Computed values

| Crystal | Space group | System | Method | Result |
|---|---|---|---|---|
| C4H12F4O2S2Pb2 | P-1 | at 4.5 GPa | r²SCAN+rVV10 | a 5.303 angstrom; lattice parameter b 7.322 angstrom; c-axis lattice parameter 7.180 angstrom; volumetric mass density 4.353 g/cc; avg. NN distance r_NN 1.398 angstrom; mean distance between the lead site and the 5 closest atoms 2.340 angstrom |
| monoclinic CoNi intermetallic | C2/m, No. 12 | - | PET-OMat-S (machine-learned potential) | mean atomic volume 10.8 Å³/atom |